DFT results

[DD-PBE0 on HSE06 geometries] 4H-SiC (space group P63mc), S on C's site next to Ti on Si's site, 4H polytype, charge +1, spin 1/2, on the quasi-cubic site of C and the quasi-cubic site of Si, about Cs symmetry, nucleus: Ti with 4 C at 1.97 to 2.40 Å, 1 S at 2.39 Å and 1 Si at 2.64 Å, part of the defect and with the most spin (remark: not fully relaxed): N↑ − N↓ in the atom's Voronoi cell = 0.697 electrons
[r2SCAN on HSE06 geometries] monoclinic HfO2 (space group P2_1/c, no. 14), C-Mg pair (CO–MgHf), charge -1, spin 1/2, on the O site with 3 Hf at a mean 2.08 Å, about C1 symmetry, nucleus: O with 4 Hf at 2.11 to 2.28 Å, 2.54 Å from the atom with the most spin (remark: this charge is never the stable one): N↑ − N↓ in the atom's Voronoi cell = 0.034 electrons
[DD-PBE0 on HSE06 geometries] hafnon (HfO4Si), Si-vacancy pair (SiHf–VO), charge +1, spin 1/2, about Cs symmetry, nucleus: Si with 3 O at 1.62 to 1.63 Å, with the most spin (remark: this charge is never the stable one): N↑ − N↓ in the atom's Voronoi cell = 0.593 electrons
[DD-PBE0 on HSE06 geometries] monoclinic O2Zr, C-Si pair (CO–SiZr), charge -1, spin 1/2, on the O site with 4 Zr at a mean 2.21 Å, about C1 symmetry, nucleus: Si with 3 O at 1.66 to 1.73 Å and 1 C at 1.86 Å, part of the defect, 1.86 Å from the atom with the most spin (remark: this charge is never the stable one): N↑ − N↓ in the atom's Voronoi cell = 0.004 electrons